Within r²SCAN, MgOsB2 in Pnma is found to have a bulk modulus B of 211 GPa. Within r²SCAN+rVV10, Na$_2$SnCl$_4$ in Fmm2, orthorhombic is found to have a bulk modulus B of 19 GPa.